DFT results

Task: estimate the r²SCAN+U shifted to the HSE06 gap result for Na2MnGeCl6 (R3).
Answer: onset of direct absorption at 1 per μm 4.40 eV, calculated onset above band gap 0.14 eV, onset of direct absorption at 10 per μm 4.60 eV, direct absorption at 589 nm 0.00 per μm and efficiency of an ideal solar cell 0.5 μm thick by direct absorption 0.0 %

Task: estimate the r²SCAN+U shifted to the HSE06 gap result for CsCo(SeO4)2 (P-1).
Answer: onset of direct absorption at 1 per μm 2.94 eV, calculated onset above band gap 0.12 eV, onset of direct absorption at 10 per μm 3.23 eV, direct absorption at 589 nm 0.00 per μm and efficiency of an ideal solar cell 0.5 μm thick by direct absorption 5.2 %

Q: What does r²SCAN+rVV10 shifted to the HSE06 gap give for CsAlSe2 (C2/c)?
A: The onset of direct absorption at 1 per μm is 4.46 eV, the calculated onset above band gap is 0.58 eV, the onset of direct absorption at 10 per μm is 4.74 eV, the direct absorption at 589 nm is 0.00 per μm and the efficiency of an ideal solar cell 0.5 μm thick by direct absorption is 0.0 %.

Task: estimate the r²SCAN shifted to the HSE06 gap result for Ca2SeS (P4/nmm).
Answer: onset of direct absorption at 1 per μm 3.88 eV, calculated onset above band gap 0.77 eV, onset of direct absorption at 10 per μm 4.16 eV, direct absorption at 589 nm 0.00 per μm and efficiency of an ideal solar cell 0.5 μm thick by direct absorption 0.5 %

Task: estimate the r²SCAN+rVV10 shifted to the HSE06 gap result for La2OSBr2 (Pmc21).
Answer: onset of direct absorption at 1 per μm 3.67 eV, calculated onset above band gap 0.09 eV, onset of direct absorption at 10 per μm 4.54 eV, direct absorption at 589 nm 0.00 per μm and efficiency of an ideal solar cell 0.5 μm thick by direct absorption 0.6 %

Q: What does r²SCAN shifted to the HSE06 gap give for barium lanthanum fluoride (Ba4La3F17) (P1)?
A: The onset of direct absorption at 1 per μm is 9.09 eV, the calculated onset above band gap is 0.82 eV, the onset of direct absorption at 10 per μm is 9.31 eV, the direct absorption at 589 nm is 0.00 per μm and the efficiency of an ideal solar cell 0.5 μm thick by direct absorption is 0.0 %.

Task: estimate the r²SCAN+rVV10 shifted to the HSE06 gap result for FrAlP2S7 (C2).
Answer: onset of direct absorption at 1 per μm 3.84 eV, calculated onset above band gap 0.15 eV, onset of direct absorption at 10 per μm 4.05 eV, direct absorption at 589 nm 0.00 per μm and efficiency of an ideal solar cell 0.5 μm thick by direct absorption 0.3 %

Q: What does r²SCAN+U shifted to the HSE06 gap give for low-temperature orthorhombic La2NiO4?
A: The onset of direct absorption at 1 per μm is 4.38 eV, the calculated onset above band gap is 0.96 eV, the onset of direct absorption at 10 per μm is 5.15 eV, the direct absorption at 589 nm is 0.00 per μm and the efficiency of an ideal solar cell 0.5 μm thick by direct absorption is 0.0 %.